Simulation summary

At the r2SCAN level, Mn6ScGe6(10-11) in P6/mmm shows a surface energy of 1.47 J m-2.
At the r2SCAN+rVV10 level, PbI2Cl2(40-1) in C2/c (remark: perhaps lowered by a distortion) shows a surface energy of 0.14 J m-2.
At the r2SCAN level, In2HgTe2(10-1) in P21/m (remark: perhaps lowered by a distortion) shows a surface energy of 0.21 J m-2.
According to r2SCAN, Pb8Te(310) in I4/mmm has a surface energy of 0.25 J m-2.
According to r2SCAN, RuTc(10-11) in P-6m2 has a surface energy of 3.16 J m-2.
According to r2SCAN, Ta2BaNa2O7(001) in I4/mmm has a surface energy of 0.49 J m-2.
According to r2SCAN, NdP5(110) in P21/m has a surface energy of 0.75 J m-2.
According to r2SCAN, K3SiTe3(010) in C2/m has a surface energy of 0.23 J m-2.
According to r2SCAN, RhMn2(103) in I4/mmm has a surface energy of 2.01 J m-2.
At the r2SCAN level, the (10-13) surface of Zr2Fe3Si in P63/mmc shows a surface energy of 2.37 J m-2.
At the r2SCAN level, Si2BP(213) in I-42d (remark: may be polar) shows a surface energy of 1.85 J m-2.
According to r2SCAN, AlTa6Sb(110) in Pm-3 has a surface energy of 2.22 J m-2.
According to PBEsol, GaMg(100) in I41/a has a surface energy of 0.69 J m-2.
According to r2SCAN, AlFeHf(010) in Cmcm has a surface energy of 2.11 J m-2.
At the r2SCAN level, Mn3W2Si(0001) in P63/mmc shows a surface energy of 3.10 J m-2.
According to r2SCAN, Ti4MgO8(111) in F-43m has a surface energy of 0.96 J m-2.